crystal  system  theory  frequency of the lowest Γ-point optical mode (negative values denote imaginary frequencies) [cm⁻¹]
D019 Fe$_3$Ga  [0001] axis strained by +1.6%, remaining dimensions unchanged  r²SCAN  17.46